Computed values

crystal & system & functional & shortest bond length from Ga to the ligand's carbonyl O [Å] & longest bond length from Ga to the ligand's carbonyl O [Å] & shortest Ga–Ow bond distance [angstrom] & length of the longest gallium–water bond [angstrom] \\
\hline
aqueous [Ga(C5HF6O2)(H2O)4]²⁺ & octahedral, singlet, ligand bound by 2 carbonyl O; ligand, in any protonation state: hexafluoroacetylacetonate & B3LYP-D4/C-PCM with no outer waters & 1.961 & 1.966 & 1.991 & 2.011 \\